* W (space group Im-3m), randomly distributed substitutional Ag on W sites, 12.0 per 100 lattice sites: GGA-PBEsol rms displacement u<sub>rms</sub> of atoms from their lattice sites 0.06 angstrom, maximum principal strain relative to the perfect crystal at equal volume, in any cell, ±2 percentage points 0.2 %
* Ta<sub>2</sub>N (space group P-3m1), randomly distributed substitutional O on N sites, 6.1 per 100 lattice sites, or 18% of the N sites: GGA-PBEsol rms displacement u<sub>rms</sub> of atoms from their lattice sites 0.05 angstrom, maximum principal strain relative to the perfect crystal at equal volume, in any cell, ±2 percentage points 1.3 %
* CoSi2 (space group Fm-3m), randomly placed Sb atoms on Si sites, 2.9 per 100 lattice sites, or 4% of the Si sites: GGA-PBEsol rms displacement u<sub>rms</sub> of atoms from their lattice sites 0.06 angstrom, maximum principal strain relative to the perfect crystal at equal volume, in any cell, ±2 percentage points 0.4 %
* Al3Zr (space group I4/mmm), randomly placed interstitial C atoms, D023 structure, 5.8 per 100 lattice sites: GGA-PBEsol rms displacement u<sub>rms</sub> of atoms from their lattice sites 0.06 angstrom, maximum principal strain relative to the perfect crystal at equal volume, in any cell, ±2 percentage points 1.1 %, average number of Al neighbors per interstitial atom 4, average number of Zr neighbors per interstitial atom 2